crystal  symmetry  method  result
RbLiWO₄  I4̄  DFT-r2SCAN  formation energy -2.41 eV/atom
HfSeS  C2/m  a learned potential, which relaxed it where DFT didn't  volume, as a learned potential alone relaxes it 28.80 Å³ per atom; formation energy, as a learned potential alone relaxes it -1.606 eV per atom; energy above rivals, as a learned potential alone relaxes it 69 meV per atom